## Sn2HfSiO8 [Pm]
MACE-MPA-0 (machine-learned potential) results
remark: without LO-TO splitting
maximum zone-center phonon frequency (no LO-TO splitting): 803 cm⁻¹